Ga1 Ge1 Sr2 (space group Amm2), keeping the Ca2GaGe lattice; r2SCAN meta-GGA (remark: doubtful); electron-phonon interaction constant lambda: 0.298; electron mean free path at 300 K: 4.301 nm
Au1 Mo1 Zr2 (space group Fm-3m), keeping the Ti2MoAu lattice; DFT (PBEsol); electron-phonon interaction constant lambda: 0.440; electron mean free path at 300 K: 5.787 nm
Al1 Ir1 Rh1 Zn1 (space group F-43m); r2SCAN meta-GGA; electron-phonon interaction constant lambda: 0.111; electron mean free path at 300 K: 40.04 nm
Ba1 Pd1 Sr3 (space group Pm-3m); r2SCAN meta-GGA; electron-phonon interaction constant lambda: 0.179; electron mean free path at 300 K: 11.07 nm